First-principles data

Crystal & Symmetry & System & Functional & Result \\
\hline
MgBeAl2Si2N6 & P2_1 & Na interstitial defect & the study of a defect (r²SCAN, against HSE06's band edges, with one trapped carrier's self-interaction removed) & defect formation energy at mid-gap under the most favorable growth conditions 2.43 eV; E_f(Na_i) at E_F = E_VBM + E_g/2 with μ_Na at its elemental value 2.43 eV \\
Ba2CaIn2O6 & I4/mmm & - & HSE & volume 16 Å3/atom \\
rock-salt BaTe & Fm-3m & - & HSE & theoretical direct gap E_g^dir 2.72 eV; theoretical band-gap energy (incl. SOC) 2.02 eV \\
Ti2Ir2PtZn(11-2) slab & C2/m & - & r²SCAN & surface formation energy 1.9 J/m2 \\